Benchmark for Ti5P3 (P63/mcm)

Lattice constant c. Calculations give 5.049 Å with r²SCAN. Experiment gives 5.095 Å (Mn5Si3 type, powder), 5.083 Å (Mn5Si3 type, Ti-rich) and 5.094 Å (Mn5Si3 type, single crystal).

Density. Calculations give 4.91 g/cm³ with GGA-PBEsol, 4.75 g/cm³ with GGA-PBE and 4.77 g/cm³ with r²SCAN. Measurements give 4.69 g/cm³ (crystal or theoretical maximum density).

Lattice constant a. Calculations give 7.263 Å with r²SCAN. Experiment gives 7.223 Å (Mn5Si3 type, single crystal), 7.234 Å (Mn5Si3 type, P-rich), 7.218 Å (Mn5Si3 type, Ti-rich) and 7.238 Å (Mn5Si3 type).